First-principles data

[PET-MAD-S 1.6 (machine-learned potential)] rhombohedral CdZnSSe (R3m, no. 160): volume = 24.0 Å³/atom
[SevenNet-0 (machine-learned potential)] tetragonal Pd9InSn2 (P4/mmm, no. 123): volume = 16.6 Å³/atom